| Formula | Case | Method | Remark | Result |
|---|---|---|---|---|
| underdense amorphous InGaZnO4 of density 4.75 g/cm³ | In atom (bonded to 5 O; 3.48 Å from the defect) at interstitial H (charge -1; as H on metal; nearest metals In at 1.8 Å, Ga at 2.7 Å, Zn at 2.8 Å, Ga at 3.1 Å and In at 3.3 Å) | LAK on r2SCAN geometries | such values missed their lab check, which had only other elements; a learned potential made the glass; usually not the lowest form at this charge | ¹¹⁵In C_Q 248 MHz |
| SiO2 (amorphous, dried, strained and exposed Si, free OH: 1.4/nm²) | C atom (in C5H7O2; bonded to O and 2 C; one of 2 alike) of reacted acetylacetone (enol) (split into C5H7O2 (on Si) and H (on O)), adsorbed at a surface density of 0.69 × 10¹⁴ per cm² | r2SCAN on r2SCAN+rVV10 geometries | one small patch, and a learned potential made the glass; the surface is metastable, as it has a lower form; other products may be lower | ground-state Bader charge of C 0.73 e; highest minus lowest initial-state C 1s core-level shift (CLS) among like atoms 0.16 eV |
| reaction N2* → 2 N* on N-terminated ε-TaN(10-11) | - | r2SCAN+rVV10//rev-vdW-DF2 | the same calculation in rev-vdW-DF2 missed its lab check | activation barrier relative to the adsorbed reactant 1.09 eV; transition-state energy referenced to the vapor-phase reactant -0.94 eV |
| CC(O)CC(C)O* → CC(O)CCO* + C* on Mo(321) | - | optB88-vdW//rev-vdW-DF2 | not checked against measurements | ΔrE for separately adsorbed species -0.05 eV |
| Co at the (20-21)[1-210] symmetric tilt boundary in hexagonal close-packed Ru | replacing Ru, 1.39 solute atoms per nm² | LDA + Landauer transport | the same calculation in r2SCAN missed its lab check on pure metals' clean boundaries; what a magnetic solute adds depends strongly on the functional; the functionals differ on the solute's moment; may not be converged; its magnetic state is unsure | increase in resistance-area product over the clean boundary 0.016 fΩ m²; Sharvin-corrected specific resistance 0.483 fΩ m²; average electron reflection coefficient 42.0 %; conductance per area from the Landauer formula 0.8703 ×10¹⁵ S/m² |
| a vacancy of O at the 180° domain wall on (010) in polar orthorhombic (Pca21) HfO2 | with the tetragonal pattern reversed and the polar layers in register, which is locally Pbca, at +1% biaxial strain across the polar axis, charge 0, defect at (0.25, 0.75, 0.25) of the non-polar parent's cell, 3-fold O site, one defect per 53 Å² of wall, wall moving with oxygen crossing the cation plane | HSE06 on r2SCAN+rVV10 geometries | not checked against measurements | activation energy of the single wall step that crosses the defect, taken in the easier direction 0.894 eV; energy barrier for the DW to step through the point defect, hard direction of motion 0.934 eV; highest overall energy barrier for domain-wall motion past the defect in the easier direction 1.003 eV; overall activation energy for the domain wall to cross the defect, harder direction 1.012 eV; pristine-wall migration barrier for the same area of wall 0.973 eV |
| beta-silicon nitride | Y substitutional on Si (YSi), charge +1, spin 1, about Cs symmetry, nucleus: Si with 4 N at 1.73 to 1.75 Å, 3.32 Å from the atom with the most spin, mean of 2 alike | r2SCAN on HSE06 geometries | the isotropic part lacks core polarization | ²⁹Si isotropic hyperfine coupling constant 3.50 MHz; anisotropic ²⁹Si hyperfine constant b (A∥ = a + 2b) -0.42 MHz |
| a shorted capacitor of polar (Pca21) Hf0.5Zr0.5O2 (111) between Ru(0001) electrodes | 6 cation planes thick, ordered alloy, hcp Ru strained to fit the film, abrupt single-domain model, polarization counted from cubic fluorite, with 1/2 O removed and 1/2 F added for each outermost cation at its top interface, polarized toward the top interface | RPBE on r2SCAN+rVV10 geometries | not checked against measurements; includes any change in the interface's reconstruction | energy change from the stoichiometric interface (relative to O2 and F2 at 0 K, uncorrected) -0.09 eV per O replaced |
| H/Si(110) | reaction SnCl2(g) + H* → SnHCl2* (insertion in a surface bond) at a surface Si atom, simulation box cross-sectional area: 1.25 nm2 | r2SCAN+rVV10 | - | post-reaction bond distance R(Sn-Si) of the newly formed bond 2.60 Å; post-reaction bond distance R(Sn-H) of the newly formed bond 1.71 Å |
| In-Ga-O in the amorphous phase (In:Ga at. ratio 3:1) | In atom (bonded to 5 O; 3.52 Å from the defect) at an O vacancy (charge 0; the missing O was bonded to 2 In and 1 Ga; nearest metals Ga at 1.6 Å, In at 2.0 Å, In at 2.2 Å, Ga at 3.0 Å and In at 3.5 Å) | LAK on r2SCAN geometries | such values missed their lab check, which had only other elements; a learned potential made the glass; the sign means little, as η is near 1 | ¹¹⁵In C_Q -124 MHz |
| zinc-blende SiGe | Ga-vacancy pair (GaSi–VSi), atomically ordered alloy, global-minimum geometry for each charge state q | HSE06 | not checked against measurements | relaxation volume ΔV_rel of the 0 charge state -8.0 Å3; minimum dE_f/dε over defect orientations for biaxial tensile strain in the (001) plane, charge state 0 13 meV/%; biaxial strain coefficient of the defect formation energy ((001) plane, tensile positive), highest value over all orientations, charge state 0 135 meV/%; strain derivative of the defect formation energy for uniaxial stress along [110] (tensile strain positive), charge state 0, minimum over defect orientations -17 meV/%; dE_f/dε for uniaxial stress ∥ [110] (ε > 0 in tension, q = 0, max. over orientations) 129 meV/% |
| TaCl5 adsorbed on bare RuAl(110) | coverage 1.00 per nm², intact | vdW-DF2 | the same calculation in r2SCAN+rVV10 missed its lab check; at best metastable, as a reacted form is lower in r2SCAN+rVV10 | adsorption energy, negative when adsorption is favourable -1.76 eV |
| gaseous AlEt2Cl⁻ | doublet, anion of: chlorodiethylaluminium | ωB97X-D3(BJ) | - | zero-point energy correction 3.534 eV |
| amorphous In-Ga-Zn-O (In:Ga:Zn = 3:1:2) | O atom (bonded to 1 In and 2 Ga; 2.75 Å from the defect) at an O vacancy holding one H (charge +1; as H on metal; the missing O was bonded to 4 In; nearest metals In at 2.1 Å, In at 2.3 Å, In at 2.3 Å, In at 2.5 Å and Ga at 3.5 Å) | LAK on r2SCAN geometries | such values missed their lab check; a learned potential made the glass | C_Q (e²qQ/h) of ¹⁷O 5.18 MHz |
| the reaction W(CH3C(CH2)(CH3)N)* → W* + CH3C(CH2)(CH3)N* on Si-terminated tetragonal WSi2(112) | - | r2SCAN+rVV10//rev-vdW-DF2 | the same calculation in rev-vdW-DF2 missed its lab check; the saddle has no imaginary mode on a rigid slab; the barrier may be too low, as DFT didn't follow the whole path; a much lower path may exist; an earlier saddle may be higher | activation barrier relative to the adsorbed reactant 1.59 eV |
| monoclinic ZrO2, space group P21/c, doped with nickel (3.12% of cation sites) and containing 1.56% compensating oxygen vacancies | zero stress, one Zr31NiO63 special quasirandom structure (SQS) | r2SCAN+rVV10 | not checked against measurements | smallest of the three pseudocubic lattice parameters 5.137 Å; intermediate pseudo-cubic cell parameter 5.209 Å; longest pseudocubic lattice constant 5.308 Å |